DFT results

| compound | symmetry | system | method | result |
|---|---|---|---|---|
| HfN6Nb2Ru3 | No. 149 | - | LDA | volume 10.1 A^3/atom |
| CaMgO6ScW | No. 8 | - | LDA | DOS within ~0.4 eV of E_F 0.422 states/eV per atom |
| C3NbTi2W3 | No. 156 | on the lattice of NbW3Mo2C3 | WC | DOS within ~0.2 eV of E_F 0.428 states/eV per atom |
| SnTiSi2O7 | C2 | - | optB88-vdW | volume 12.1 A^3/atom |